Computed values

Bi$_3$ScO$_6$ [R$\bar{3}$, No. 148] / r2SCAN meta-GGA / STH level depth 1.15 eV / STH binding energy 0.351 eV
Sr2GaTaO6 [I4/m] / r2SCAN meta-GGA / STH level depth 1.48 eV / STH binding energy 0.38 eV / depth of the self-trapped hole level on O 1.48 eV
Ca5Si2N6 [C2/m] / r2SCAN meta-GGA / STH level depth 0.82 eV / STH binding energy 0.267 eV
Mg5CdO6 [C2/m] / r2SCAN meta-GGA / STH level depth 1.29 eV / STH binding energy 0.39 eV
ordered Ge$_{0.5}$Si$_{0.5}$S$_2$ [I$\bar{4}$, No. 82] / r2SCAN meta-GGA / STH level depth 0.69 eV / STH binding energy 0.08 eV
K$_2$CuCl$_3$ (potassium trichlorocuprate(I)) [Pnma, No. 62] / r2SCAN meta-GGA / STH level depth 1.31 eV / STH binding energy 0.52 eV
α-Zn2V2O7 [C2/c] / r²SCAN+rVV10 / STH level depth 0.54 eV / STH binding energy 0.106 eV
Sr2As2O7 [P-1] / r2SCAN meta-GGA / STH level depth 2.27 eV / STH binding energy 1.016 eV
calcite-type indium borate / r²SCAN+rVV10 / STH level depth 1.41 eV / STH binding energy 0.462 eV
Sr3Ta6Si4O26 [P-62m] / r2SCAN meta-GGA / STH level depth 2.60 eV / STH binding energy 1.06 eV
orthorhombic calcium titanate [Pnma, No. 62] / r2SCAN meta-GGA / STH level depth 1.36 eV / STH binding energy 0.472 eV
BaZnOSe [P6$_3$mc, No. 186] / r2SCAN meta-GGA / STH level depth 0.49 eV / STH binding energy 0.09 eV